Simulation summary

According to r²SCAN+rVV10, I4/mmm K2HgO2(001) on F-43m GaAs(110) has a work of separation of 0.185 J m⁻², a shortest interatomic distance across the interface of 3.35 Å and an interface dipole barrier of -0.803 eV.
At the r²SCAN+rVV10 level, the NaI(100)/Rb2CaH4(001) interface, coincidence cell 2 shows a work of separation of 0.171 J m⁻², a shortest interatomic distance across the interface of 2.35 Å and an interface dipole barrier of 0.589 eV.
According to r²SCAN+rVV10, NbN [P-6m2] (partner: Zn(0001)) has a Wad on Zn(0001) (r²SCAN+rVV10) of 2.57 J m⁻², a wetting ratio Wad/2γ with Zn(0001) (r²SCAN+rVV10) of 2.16 and a r2SCAN+rVV10 interfacial energy with Zn(0001) of 1.71 J m⁻².
According to r²SCAN, D023 HfAl3 has a modulus of elasticity in shear of 90 GPa and a modulus of elasticity of 215 GPa.
According to r²SCAN, Hf3Pt/a-ZrO2 (remark: a learned potential made the glass; this method failed a lab check: effective work function on HfO₂) has an effective work function of 3.67 eV.
According to r²SCAN+rVV10 with HSE06 band edges, SrO(100)/AlInN2(010) [wurtzite (10-10)] has a valence band discontinuity ΔEv (positive if higher in SrO) of -1.11 eV and a conduction band discontinuity ΔEc (positive if higher in SrO) of 1.15 eV.
According to r²SCAN, Ta2CoB3 [P6/mmm, hexagonal] has an average volume per atom of 10 Å3/atom.
At the r²SCAN+rVV10 level, Fm-3m SrF2(110) on Fm-3m ThO2(110), fit 2 shows a work of separation of 2.07 J m⁻², a shortest interatomic distance across the interface of 2.51 Å and an interface dipole barrier of -0.231 eV.
According to r²SCAN+rVV10 with HSE06 band edges, NaCl(110)/perovskite CaSnO3(100), coincidence cell 2 has a valence band discontinuity ΔEv (positive if higher in NaCl) of -1.16 eV and a conduction band discontinuity ΔEc (positive if higher in NaCl) of 1.32 eV.
At the r²SCAN+rVV10 level, Fm-3m LiF(100) on Fd-3m ZnGa2O4(110) shows a work of separation of 0.555 J m⁻², a shortest interatomic distance across the interface of 1.87 Å and an interface dipole barrier of -1.51 eV.
At the r²SCAN+rVV10 level, the CaF2(110)/CeO2(110) interface, coincidence cell 2 shows a work of separation of 2.01 J m⁻², a shortest interatomic distance across the interface of 2.38 Å and an interface dipole barrier of 0.155 eV.
According to r²SCAN, Ca3MgHf2Zr2O12 [P42/n, tetragonal] has a strain ε of the best symmetry-retaining coincidence lattice with Ge(001) of 0.7 %, a minimal coincident interface area (MCIA) with Ge(001) at 2% tolerance of 64 Å², a lattice mismatch strain with Ge(001) for the best simple match that retains symmetry of 0.7 % and an ε_misfit on Ge(001) (best simple lattice match) of 0.7 %.
According to r²SCAN+rVV10 with HSE06 band edges, MgF2(100)/SnTe(100) has a valence band discontinuity ΔEv (positive if higher in MgF2) of -7.27 eV and a conduction band discontinuity ΔEc (positive if higher in MgF2) of 2.10 eV.
According to r²SCAN, NaCdZnAlS4 [I-4, tetragonal] has a formation energy of -1.1 eV atom⁻¹.
At the r²SCAN level, the α-FeSi2/GaP(110) metal-semiconductor junction shows an areal energy density of the interface of 1.87 J m⁻².
At the r²SCAN level, the (21-30) facet of Zr2Te [P-62m, hexagonal] shows a surface energy γ of 1.0 J m⁻².